- Ir3CuZn4 (I4/mmm), Li substitutional on Zn, 6.25% Li: SOGGA DOS within ~0.4 eV of E_F 0.473 states/eV per atom
- LaCoAs2 (P4/nmm), neutral As-on-Co antisite, 32-atom cell: r2SCAN DOS within ~0.4 eV of E_F 0.502 states/eV per atom, spin polarisation near the Fermi level -5.98 %, net spin magnetization integrated over the cell 8.506 Bohr magnetons, maximum atom-resolved spin moment 1.381 Bohr magnetons
- Ni2Al9 (P2_1/c), neutral Al vacancy defect (site 5 of 5), 44-atom cell: r2SCAN+rVV10 DOS within ~0.4 eV of E_F 0.293 states/eV per atom
- Au3GaAl2 (P2_1/m), neutral Ga antisite on the Al site (8-fold site), 24-atom cell: r2SCAN+D3(BJ)-ATM DOS within ~0.4 eV of E_F 0.252 states/eV per atom